First-principles data

r2SCAN+rVV10 gives a bilayer of La2PI2 an interfacial work of separation of 0.214 J/m^2, an in-plane interlayer spring constant per unit area (k∥) of 8.01 GPa/nm and an interlayer gap d_gap (nucleus to nucleus) of 3.43 Å.